DFT results

With HSE06 hybrid DFT, we obtain for wurtzite AlN with Be on 18.8% of the cation sites and compensating vacancies on 6.25% of the N sites (stress-free, one quasi-random Al39Be9N45 cell) (remark: the same calculation in r2SCAN+rVV10 missed its lab check) a kt^2 of 7.0 %.
Calculations on the gas-phase dissociative electron attachment e⁻ + GeHBr3 → GeBr3 + H⁻ with CCSD(T)//ωB97X-D3(BJ) (remark: not checked against measurements) yield an Eth (thermochemical, 0 K) of 2.51 eV.
With harmonic transition-state theory on optB88-vdW//rev-vdW-DF2, we obtain for CH3NH2* → CH3NH* + H* on Mo(110) (remark: the same calculation in rev-vdW-DF2 missed its lab check on barriers) a base-10 logarithm of the forward reaction rate constant in s⁻¹ at 200 °C of 5.9, a base-10 logarithm of the forward reaction rate constant in s⁻¹ at 300 °C of 7.0, a base-10 logarithm of the forward reaction rate constant in s⁻¹ at 400 °C of 7.9, a log10 kb (s⁻¹ per site, unit coverages) at 300 °C of -0.6 and a base-10 logarithm of the reactive sticking coefficient at 300 °C of 0.0.
With B2GP-PLYP-D3(BJ)//ωB97X-D3(BJ), we obtain for the TeCl + H⁻ channel of DEA to gaseous TeHCl (remark: not checked against measurements) an Eth (thermochemical, 0 K) of 1.97 eV.
With DFT (PBEsol), we obtain for the Σ77 (645)[11-2] symmetric tilt grain boundary in fcc Rh (remark: not checked against measurements) a work of separation into two free surfaces of 3.97 J m⁻².
Calculations on an Au interstitial defect in m-ZrO2 with r2SCAN with HSE06 band edges (remark: a further charge may be stable; a lower state may be missing; the carriers may be the host's own) yield a highest thermodynamically stable charge state of 3 e and a lowest thermodynamically stable charge state of -1 e.
Calculations on an O atom (bonded to 3 In and 1 Ga at 1.90 to 2.30 Å) in amorphous In-Ga-Zn-O (In:Ga:Zn = 4:1:1) (defect-free, quenched sample 4) with r2SCAN meta-GGA (remark: such values missed their lab check; a learned potential made the glass) yield a ¹⁷O C_Q of 2.02 MHz and a quadrupolar asymmetry parameter ηQ of 0.61.
Calculations on the gas-phase dissociative ionization e⁻ + TaCl4(NEt2) → TaCl4⁺ + NEt2 + 2 e⁻ with ωB97M-V//ωB97X-D3(BJ) (remark: not checked against measurements) yield an Eth (thermochemical, 0 K) of 10.46 eV.
With r2SCAN ΔSCF on r2SCAN+rVV10 geometries, we obtain for an O atom (in C4MoO4; bonded to C; O-C 1.14 Å; one of 2 alike) of reacted Mo(CO)6 (split into C4MoO4 (on Ir) and 2 × CO (on Ir)) on clean Ir(111) (coverage 0.98 per nm²) (remark: its lab check passed, but had no case like this; other products may be lower) an O 1s BE (vs. EF, one-point calibration to experiment) of 531.97 eV.
Calculations on Sc on C's site in 3C-SiC in F-43m (charge +3, Sc relaxed off the site, like an interstitial beside a vacancy, no free-carrier scattering) with PBEsol (partly with r2SCAN force constants) + T-matrix and Boltzmann transport (remark: the same calculation in r2SCAN missed its lab check on dopants that give free carriers; the defect's scattering is probably a little low; from a small supercell, whose images affect the defect strongly) yield a κ_lat(300 K) at a defect concentration of 1×10¹⁷ cm⁻³ of 480 W m-1 K-1, a lattice component of the thermal conductivity at 300 K with 1 × 10¹⁸ defects per cm³ of 459 W m-1 K-1, a phonon thermal conductivity at 300 K and a defect density of 1 × 10¹⁹ cm⁻³ of 345 W m-1 K-1 and a lattice thermal conductivity at 300 K for a defect concentration of 1 × 10²⁰ cm⁻³ of 146 W m-1 K-1.
Calculations on aluminum interstitial in amorphous AlN (mean over cells' lowest sites) with r2SCAN+rVV10 on r2SCAN geometries (remark: not checked against measurements; a learned potential made the glass; an electronic state is unsure; a charge between them is left out, as it didn't stay on the guest) yield a charge-state transition level (+/3+) referenced to the VBM of 1.31 eV.
Calculations on the formation of [FeBr(H2O)5]²⁺ from [Fe(H2O)6]³⁺ and Br⁻ in aqueous solution with release of H2O with ωB97M-V/SMD//B3LYP-D4 with 12 explicit outer waters (remark: this method missed its lab check; the method's mean absolute error on like measurements is 1.8 log units) yield a log₁₀ K_bind (25 °C) of 0.0 and a standard Gibbs energy of reaction (ΔrG°) at 25 °C of 0.2 kJ/mol.
With ωB97X-D3(BJ), we obtain for gaseous CrF5⁻ (triplet, anion of: chromium pentafluoride) a Cr partial atomic charge (Hirshfeld) of 0.68 e, an algebraically smallest Hirshfeld charge of an individual fluorine atom of -0.41 e, a highest net charge on an individual fluorine atom from Hirshfeld population analysis of -0.29 e, a net Hirshfeld spin population at the Cr site of 1.85, a lowest integrated spin density on a single F atom (Hirshfeld partitioning) of 0.01 and a highest Hirshfeld atomic spin density on any F atom of 0.07.
With harmonic transition-state theory on RPBE//rev-vdW-DF2, we obtain for the reaction Ru(cod)* + O* → Ru* + cyclo[CH(O)CH2CH2CHCHCH2CH2CH]* on Ru(0001) (cod: 1,5-cyclooctadiene) (remark: the saddle is only one stage's, and another may be higher; the barrier may be too low, as DFT didn't follow the whole path; DFT didn't follow the whole path) a log10 of the forward rate coefficient in s⁻¹ per surface site at 200 °C, for unit coverages of the reactants of -16.6, a log10 of the forward rate coefficient in s⁻¹ per surface site at 300 °C, for unit coverages of the reactants of -11.5, a log10 of the forward rate coefficient in s⁻¹ per surface site at 400 °C, for unit coverages of the reactants of -7.9 and a log10 kb (s⁻¹ per site, unit coverages) at 300 °C of 2.8.
Calculations on the gas-phase dissociative electron attachment e⁻ + YMe2(OH) → YMe2⁻ + OH with r2SCAN-D4//ωB97X-D3(BJ) (remark: not checked against measurements) yield an Eth (thermochemical, 0 K) of 4.52 eV.
Calculations on an H atom (of a hydroxyl; nearest O at 0.983 and 1.81 Å; its O has Zn at 1.98 Å (which has 4 O), In at 2.16 Å (5 O)) at interstitial H (charge -1; as a hydroxyl; nearest metals In at 2.5 Å, Zn at 2.5 Å, In at 2.9 Å, Zn at 3.0 Å and In at 3.2 Å) in amorphous In-Ga-Zn-O (In:Ga:Zn = 2:2:1) with LAK on r2SCAN geometries (remark: such values missed their lab check, which had only other elements; a learned potential made the glass; metals trap two of the electrons, and in HSE06 such forms are almost never as stable as charge +1; includes a lasting rearrangement of the glass) yield a NQCC C_Q for ²H of 0.242 MHz and a quadrupolar asymmetry parameter ηQ of 0.06.
Calculations on 6-atom Al cluster on the Cu(100) surface (unreacted with the surface) with DFT (PBEsol) (remark: the same calculation in r2SCAN+rVV10 missed its lab check; a larger cell may hold a lower, longer shape) yield an energy of the heaped or upright form less the flat-lying form of 0.70 eV.
With HISS, we obtain for an interstitial O2 molecule in amorphous Ga2O3 (at a site beside a void where it rests at charge 0 as a triplet O2 molecule, with O bonded to no metal, and O bonded to no metal) (remark: a learned potential made the glass; not checked against measurements, and a related check on crystals missed; one site in one model) a charge-state transition level (2-/0) under the CBM of 1.75 eV, a charge-state transition level (-/0) under the CBM of 1.42 eV and a charge-state transition level (2-/-) under the CBM of 2.08 eV.
Calculations on a C atom (in C9H17N2Zr; bonded to 3 H and N; one of 4 alike) of reacted ZrCp(NMe2)3 (split into C9H17N2Zr (on O) and C2H6N (on Si)) on dehydrated amorphous SiO2 with strained, exposed Si sites and 1.4 free OH/nm² (coverage 0.69 per nm²) with r2SCAN ΔSCF on r2SCAN+rVV10 geometries (remark: not checked against measurements; one small patch, and a learned potential made the glass; the surface is metastable, as it has a lower form; other products may be lower) yield a C 1s XPS peak shift on the binding-energy scale, referenced to the C site bonded to 3 H and N in the gas-phase ZrCp(NMe2)3 precursor of 0.13 eV, an initial-state part of the C 1s shift (relative to C bonded to 3 H and N in gaseous ZrCp(NMe2)3) of 0.84 eV and a final-state (screening) part of the C 1s shift (relative to C bonded to 3 H and N in gaseous ZrCp(NMe2)3) of -0.71 eV.
With RPBE, we obtain for an ordered alloy with Sc substituting for 1 of 6 Al atoms in AlN in P63mc, no. 186 (wurtzite structure, neutral Al5ScN6 cell of symmetry P31m, in tension along [0001], other stresses relaxed) a tensile Cauchy stress σ at a strain of 15% of 30.5 GPa, a tensile Cauchy stress σ at a strain of 16.2% of 30.4 GPa and a tensile Cauchy stress σ at a strain of 17.5% of 26.1 GPa.
With RPBE//r2SCAN+rVV10, we obtain for a neutral C atom on Ge's site in H-covered Ge(001)-2×1 (1.28 nm² cell) (remark: r2SCAN+rVV10 missed its lab check) an energy of the atom in the sixth layer relative to the ninth layer of -0.03 eV.
With HISS, we obtain for an O vacancy with added H near the interface of amorphous HfO2 on amorphous In2O3 (1.0 Å into the amorphous HfO2 from interface 1) (remark: one site in one model; a lower structure may be missing; the passivant doesn't stay bonded at the defect; a nearby site is lower; a lower state of another sort isn't counted; its depth differs with its charge; not checked against measurements) a passivation reaction energy referenced to H2 molecules, with the Fermi level at mid-gap of amorphous In2O3 (negative = exothermic) of -2.25 eV.
With r2SCAN meta-GGA, we obtain for an O atom (neighbours Ga at 1.93 Å (which has 4 O), Ga at 1.97 Å (4 O), Zn at 2.05 Å (4 O), Ga at 2.08 Å (4 O); 2.69 Å from the defect) at an O vacancy (charge +2; the missing O was bonded to 2 Ga and 2 Zn; nearest metals Ga at 2.1 Å, Zn at 2.4 Å, Zn at 2.8 Å, Ga at 3.0 Å and Zn at 3.4 Å) in amorphous Ga-Zn oxide (Ga:Zn = 1:2) (remark: such values missed their lab check; a learned potential made the glass; includes a lasting rearrangement of the glass) a ¹⁷O C_Q of -2.41 MHz and a quadrupolar asymmetry parameter ηQ of 0.64.
With transition-state theory on r2SCAN+rVV10 (no better than guessing on published processes), we obtain for the initial uptake of tetrakis(dimethylamido)hafnium with no inhibitor on bare W(110) versus methylated amorphous SiO2 (a model of SiOCH), with 2.8 Si-CH3 and 1.4 OH per nm² (precursor at 10 Pa) (remark: this method missed its lab check on sticking probabilities; first steps on ideal surfaces, not a film's selectivity; one patch of a glass that a learned potential made; the slab may have a lower form; this approach missed its lab check on selectivity; uptake on SiOCH may be too high; uptake on W(110) may be too high) a log10 of the uptake rate ratio of W(110) to SiOCH at 150 °C of 0.0, a log10 of the uptake rate ratio of W(110) to SiOCH at 250 °C of 0.0 and a log10 of the uptake rate ratio of W(110) to SiOCH at 350 °C of 0.0.
With CCSD(T)//PBE0-D3(BJ), we obtain for the gas-phase reaction Ti(nBu)Cl3 → TiCl3 + nBu a reaction enthalpy for bond cleavage at 298 K of 224.3 kJ/mol.
Calculations on the aqueous cleavage of the Si-As bond of SiH2(OH)-AsH2 (a cluster model of arsenic-doped silicon) by water (3 further explicit waters, in pure water, direct path with no adduct) with DLPNO-CCSD(T)/CBS//B3LYP-D4 plus ωB97M-V/SMD solvation (remark: this method missed its lab check) yield a ΔG(separated reactants → reactant complex) at 25 °C of 17.2 kJ/mol, a TS1 Gibbs energy at 25 °C referenced to the separated reactants (silicon–oxygen bond formation, silicon–arsenic bond cleavage and hydrogen transfer) of 84.5 kJ/mol, a ΔG(INT) relative to isolated reactants (bond cleaved, new group on central atom, T = 25 °C) of 59.1 kJ/mol and a product-complex free energy at 25 °C, referenced to the free reactants of -55.0 kJ/mol.
Calculations on an O atom (bonded to 1 H at 0.98 Å and 1 Si at 1.61 Å with an angle of 109°; bonded to the added H; 1.3 Å into the amorphous SiO2 from the interface) at interstitial H (charge -1; 0.6 Å into the amorphous SiO2 from the interface) in a stack of SiO2 on (1-100)-oriented SiC (4H polytype) with PBEsol ΔSCF on HSE06 geometries (remark: atoms' shifts narrowly missed their lab check; one small model of the interface; the H stays a proton, with its electrons on the stack's own atoms) yield an O 1s BE shift (reference: mean peak position inside the amorphous SiO2, defect absent) of -1.78 eV, an initial-state component of the O 1s binding-energy shift, referenced to the average peak position inside the pristine a-SiO2 of -1.30 eV and a screening contribution to the O 1s binding-energy shift with respect to the average inside the a-SiO2 without the defect of -0.48 eV.
With PBE0-D3(BJ)//ωB97X-D3(BJ), we obtain for the gas-phase dissociative ionization e⁻ + InMe2(NCO) → InMe2⁺ + NCO + 2 e⁻ (remark: not checked against measurements) an Eth (thermochemical, 0 K) of 9.92 eV.
Calculations on the reaction [Hf(OH)4(H2O)2] + Cl⁻ + H⁺ ⇌ [HfCl(OH)3(H2O)2] + H2O in aqueous solution with ωB97M-V/SMD//B3LYP-D4 with 12 explicit outer waters plus a DLPNO-CCSD(T) correction found without them (remark: not checked against measurements, and ωB97M-V/SMD's mean absolute error on binding constants is 1.8 log units) yield a log Keq at 25 °C of 4.5.
With r2SCAN+rVV10, we obtain for the band of the rock of GeH3 bonded to Ge (2 modes per cell) at the reacting site after the step GeH4(g) → GeH3* + H* (at neighbouring atoms of two dimers in one row (bare Ge and bare Ge)) on (2×1) reconstruction of clean Si(001) (2.4 nm² cell) (remark: not checked against measurements; this method's intensities are noisy on Si and Ge, and weak ones by twofold or more; the product may have lower forms) an IR intensity per cell from the dynamic dipole normal to the surface of 0.1 km/mol.
With r2SCAN+rVV10, we obtain for the reaction CH3* + H* → CH4(g) (recombinative desorption) at the two atoms of one dimer (Ge-CH3 and Ge-H) on otherwise Cl-covered Si(001)-2×1 (2.36 nm² cell) (remark: its k-points omit Γ, so the gap may be too wide) a calculated thin-slab Eg including surface states prior to reaction of 1.85 eV, a calculated thin-slab band gap including surface states at the transition state of 1.68 eV and a calculated band gap of the thin slab after the reaction step (surface states included, any gas-phase product removed) of 1.22 eV.
Calculations on a shorted capacitor of wurtzite Al0.67Sc0.33N (0001) between Al(111) electrodes (8 cation planes thick, ordered alloy with zigzag chains of the rarer cation, fcc Al strained to fit the film, abrupt single-domain model, with 1/3 H added for each outermost cation at its top interface, polarized away from the top interface, at the interface that the polarization points toward) with r2SCAN+rVV10 (remark: not checked against measurements; an electrode reconstructed) yield an area-normalized count of contacts between Al in the film and Al in the electrode of 3.6 per nm², a length of the closest film–electrode Al···Al contact of 2.74 angstrom, a mean Al–Al contact length across the film/electrode interface of 2.74 angstrom, a number of contacts from film Sc to electrode Al, normalized by interface area of 10.9 per nm², a minimum distance between Sc in the film and Al in the electrode of 3.06 angstrom and a ⟨d⟩ of Sc(film)–Al(electrode) contacts of 3.12 angstrom.